At the r2SCAN+rVV10 level, the etch step (*NH)(*O)2SiF + HF(g) + NH3(g) → (*NH)(*O)SiF2 + *OH + NH3(g) (HF breaking the Si-O back bond, with NH3 as the proton's relay; NH in place of one of the site's O neighbours) on OH-terminated SiO₂(101) (α-cristobalite, single silanols, 4.9 OH nm⁻²) (cell area 1.63 nm²) (remark: a proton is already shared or passed in the adsorbed state) shows a ΔZPE for co-adsorption of both molecules prior to reaction of 0.20 eV.